Calculated properties

compound & system & method & remark & result \\
\hline
low-density non-crystalline InGaZnO₄ (mass density 5.53 g/cm³) & Zn atom (bonded to 4 O at 1.88 to 2.06 Å), defect-free, quenched sample 4 & HSE06 on r2SCAN geometries & such values missed their lab check; a learned potential made the glass & zinc-67 quadrupolar coupling C_Q -27.6 MHz \\
dehydrated amorphous SiO₂ surface exposing strained silicon atoms and bearing 1.4 free OH groups per square nanometer & intact adsorbed butanal, coverage 0.69 per nm² & r2SCAN on r2SCAN+rVV10 geometries & one small patch, and a learned potential made the glass; the surface is metastable, as it has a lower form; at best metastable, as a reacted form is lower & ΔE_vac relative to the adsorbate-free surface -1.21 eV \\